Q: What does HSE06 on r2SCAN geometries give for an In atom (bonded to 6 O; 2.58 Å from the defect) at an O vacancy with one H 2.1 Å away (charge -1; as H on metal; the missing O was bonded to 3 In; the metals nearest to the vacant site are In at 1.8 Å, In at 2.1 Å, In at 2.5 Å, In at 3.7 Å and In at 3.7 Å) in a-In–Ga–Zn–O with cation ratio In:Ga:Zn = 3:1:2 (remark: such values missed their lab check, which had only other elements; a learned potential made the glass; the structure isn't a minimum in HSE06; it may ionize in a larger cell; metals trap two of the electrons, and in HSE06 such forms are almost never as stable as charge +1)?
A: The quadrupole coupling C_Q of ¹¹⁵In is -287 MHz.

Q: What does r2SCAN+rVV10 give for the reaction Si3H8(g) → SiH(SiH3)2* + H* (dissociative adsorption; SiH(SiH3)2 goes to the Ge atom and H to the Sn atom) at the two atoms of one dimer (bare Ge and bare Sn) on otherwise hydrogen-terminated Ge(001) 2x1 surface (surface cell area 2.56 nm²) (remark: not checked against measurements)?
A: The adsorption energy before reaction (negative if bound) is -0.61 eV and the reaction energy (from the separated reactants to the product) is -1.67 eV.

Task: estimate the RPBE on rescaled r2SCAN geometries result for brittle cleavage along a (100) sheet of Mn solutes occupying Ti lattice sites in TiN (space group Fm-3m) (1 Mn per 4 primitive 2D cells (2.79 nm⁻²), neutral cell, cleavage plane between layers 2.12 Å apart, both faces expose Ti and N) (remark: not checked against measurements).
Answer: change in the relaxed work of separation per Mn atom (its segregation energy from the crystal to the new surface, negative if it embrittles) -0.42 eV, relative change in the relaxed work of separation (from the pure crystal's) -8.9 % and relaxed work of separation (both faces together) 1.862 J/m²

Task: estimate the transition-state theory on HSE06-D3(BJ)//r2SCAN+rVV10 result for the reaction O-H* + Si2Cl6 → O-Si(SiCl3)Cl2* + HCl (first ligand exchange; SiCl3 = trichlorosilyl) on Si0.5Ge0.5 (100) with each dimer carrying OH on its Si atom and H on its Ge atom, alternating from one side of the row to the other (surface cell area 1.22 nm²) (remark: r2SCAN+rVV10 missed its lab check on barriers; one random arrangement of the alloy).
Answer: log10 of the rate of crossing the barrier in s⁻¹ (from the gas at 1 Torr, per free site, 100 °C) 0.9, log10 of the rate of crossing the barrier in s⁻¹ (from the gas at 1 Torr, per free site, 200 °C) 0.5, log10 of the rate of crossing the barrier in s⁻¹ (from the gas at 1 Torr, per free site, 300 °C) 0.3, log10 of the rate of crossing the barrier in s⁻¹ (from the gas at 1 Torr, per free site, 400 °C) 0.1, log10 of the rate constant of crossing the barrier in s⁻¹ (from the adsorbed state, 100 °C) 5.1 and log10 of the rate constant of crossing the barrier in s⁻¹ (from the adsorbed state, 200 °C) 6.5